## Ba$_{3}$Cr$_{2}$O$_{8}$ (R-3m, rhombohedral), +0.75% biaxial strain in the (10-10) plane
GGA-PBEsol results
DOS near E$_{F}$ (about ±0.4 eV): 0.398 states/eV per atom
spin polarization near the Fermi level: 97.98 %
largest local magnetic moment (spin contribution): 0.700 Bohr magnetons
E$_{strained}$ − E$_{unstrained}$: 0.706 meV atom⁻¹
mean in-plane stress (negative in compression): 0.977 GPa

## ordered Al$_{0.25}$Ga$_{0.75}$SnS (Pm, monoclinic)
HSE results
remark: doubtful: the cell's symmetry or starting geometry may have kept it from a lower structure
DOS near E$_{F}$ (about ±0.4 eV): 0.278 states/eV per atom

## As$_{3}$B$_{2}$Ga$_{3}$N$_{3}$Sb (P31m, trigonal), at 3 GPa
PBEsol+D3(BJ) results
DOS near E$_{F}$ (about ±0.4 eV): 0.211 states/eV per atom

## Mg$_{5}$NbO$_{6}$ (C2/m, monoclinic)
rVV10+U+SOC results
remark: doubtful: a missing or small moment may come from starting with too little spin, or none
DOS near E$_{F}$ (about ±0.4 eV): 0.569 states/eV per atom

## Y3Cu4Ge4 (Immm), +3% uniaxial strain along [001]
GGA-PBEsol results
remark: doubtful: the average over energy may be far from the value at the Fermi level itself, and can even change the other way
DOS near E$_{F}$ (about ±0.4 eV): 0.230 states/eV per atom

## GeAs2Te4 (R3m), R3m order with 30% unlike pairs
TASK results
DOS near E$_{F}$ (about ±0.4 eV): 0.104 states/eV per atom

## Co$_{4}$Sb$_{3}$Sc$_{8}$Sn (Cm, monoclinic)
GGA-PBEsol results
DOS near E$_{F}$ (about ±0.4 eV): 0.495 states/eV per atom

## Mn2AlGaGe2 (Imma), spins ferromagnetic
GGA-PBEsol results
DOS near E$_{F}$ (about ±0.4 eV): 0.545 states/eV per atom
spin polarization near the Fermi level: -42.15 %
largest local magnetic moment (spin contribution): 1.703 Bohr magnetons